DFT results

| formula | space group | case | method | remark | solution energy (without zero-point energy) [eV] | solution energy (with zero-point energy from r2SCAN) [eV] |
|---|---|---|---|---|---|---|
| Rh | Fm-3m | interstitial P, most stable site, P next to 6 Rh, P taken from PH3 with release of H2 | r2SCAN+rVV10 on rescaled r2SCAN geometries | not checked against measurements | 0.70 | 0.55 |